Simulation summary

Crystal & Symmetry & Theory & Remark & Density of states N(E) averaged over approximately E$_F$ ± 0.2 eV [states/eV per atom] \\
\hline
Ir$_2$PtAl$_3$ & Cmmm & DFT (PBEsol) & doubtful: the average over energy may be far from the value at the Fermi level itself, and can even change the other way & 0.193 \\
CuGa$_2$SiO$_6$ & P$\bar{6}$m2 & r2SCAN+D4 & - & 0.166 \\